Calculated properties

* NaLi₂Rh₃O₆ [C2/m, #12]: HSE06 (remark: doubtful: it includes the strain energy of another functional's geometry) energy of mixing from NaRhO2 and LiRhO2 in the R-3m structure 16.46 meV/atom